DFT results

DFT-PBEsol run on Cr2C [I4/mcm], on the lattice of Cr2B finished: mean nearest-neighbor separation = 2.147 Å, average distance from the C site to its 10 nearest neighbors = 2.153 Å
DFT-PBEsol run on UAu2Sn [R-3m], +2.25% uniaxial strain along [1-100], other dimensions held finished: mean nearest-neighbor separation = 2.991 Å, shortest Au–neighbor distance in the first coordination shell = 2.981 Å, longest Au bond length in the first coordination shell = 3.085 Å
DFT-r2SCAN run on SrBaTiVO6 [F-43m], on the lattice of SrBaZrVO6 finished: mean nearest-neighbor separation = 2.171 Å, average distance from the Ti site to its 6 nearest neighbors = 2.036 Å
DFT-PBEsol run on 2H delafossite CuGaO2, +2% uniaxial deformation along [0001], cell otherwise fixed finished: mean nearest-neighbor separation = 1.910 Å, shortest O–neighbor distance in the first coordination shell = 1.877 Å, longest O bond length in the first coordination shell = 2.006 Å
HSE06+D3 run on C4H5N3O2 [P1, #1], +3% uniaxial deformation along [100], cell otherwise fixed finished: mean nearest-neighbor separation = 1.170 Å, shortest N–neighbor distance in the first coordination shell = 1.227 Å, longest N bond length in the first coordination shell = 1.451 Å
DFT-HSE06 run on FrK2NbO4 [I-42m, #121], +1.5% shear, axes [110] and [001] finished: mean nearest-neighbor separation = 2.223 Å, shortest Nb–neighbor distance in the first coordination shell = 1.846 Å, longest Nb bond length in the first coordination shell = 1.849 Å
DFT-r2SCAN run on Ti3Al7 [C2/m, #12], (001) plane strained biaxially by -3.6%, remaining dimensions unchanged finished: mean nearest-neighbor separation = 2.651 Å, shortest Ti–neighbor distance in the first coordination shell = 2.636 Å, longest Ti bond length in the first coordination shell = 2.843 Å
DFT-r2SCAN run on Sr3NiAs2O9 [P-3m1, #164], cell parameters taken from Sr3NiSb2O9 finished: mean nearest-neighbor separation = 2.066 Å, average distance from the As site to its 6 nearest neighbors = 1.929 Å
DFT-HSE06 run on wurtzite CdTe [P63mc, #186], +2.4% shear, axes [11-20] and [1-100] finished: mean nearest-neighbor separation = 2.836 Å, shortest Te–neighbor distance in the first coordination shell = 2.836 Å, longest Te bond length in the first coordination shell = 2.847 Å
r2SCAN+rVV10 run on Ge2Ga2Te5 [P-3m1, #164], (0001) plane strained biaxially by +1%, remaining dimensions unchanged finished: mean nearest-neighbor separation = 2.828 Å, shortest Ge–neighbor distance in the first coordination shell = 2.895 Å, longest Ge bond length in the first coordination shell = 2.961 Å
DFT-r2SCAN run on TaNb10 [C2/m, #12], (001) plane strained biaxially by +1.5%, remaining dimensions unchanged finished: mean nearest-neighbor separation = 2.876 Å, shortest Nb–neighbor distance in the first coordination shell = 2.869 Å, longest Nb bond length in the first coordination shell = 2.907 Å
DFT-r2SCAN run on 21R-SiC [R3m, #160], +4.5% shear, axes [1-100] and [0001] finished: mean nearest-neighbor separation = 1.872 Å, shortest C–neighbor distance in the first coordination shell = 1.869 Å, longest C bond length in the first coordination shell = 1.906 Å
DFT-r2SCAN run on Sn2P3O10 [Cm, #8], cell parameters taken from Pb2P3O10 finished: mean nearest-neighbor separation = 1.609 Å, average distance from the Sn site to its 7 nearest neighbors = 2.533 Å
DFT-PBEsol run on HoIn2O4Cl [P4/mmm, #123], cell parameters taken from HoBi2O4Cl finished: mean nearest-neighbor separation = 2.308 Å, average distance from the In site to its 4 nearest neighbors = 2.102 Å
DFT-r2SCAN run on ordered Mg0.2Hg0.8S0.4Se0.6 [R3m, #160], cell parameters taken from MgCd4S2Se3 finished: mean nearest-neighbor separation = 2.572 Å, average distance from the Hg site to its 4 nearest neighbors = 2.618 Å
DFT-r2SCAN run on ordered Hf2In0.5Ga0.5 [Cmmm, #65], +2.4% uniaxial deformation along [010], cell otherwise fixed finished: mean nearest-neighbor separation = 2.999 Å, shortest In–neighbor distance in the first coordination shell = 2.999 Å, longest In bond length in the first coordination shell = 3.002 Å